Simulation summary

With PBEsol, we obtain for Pb3Te2Br2 (C2/m) (remark: doubtful) a hole effective mass (harmonic mean over directions) of 0.456 m₀.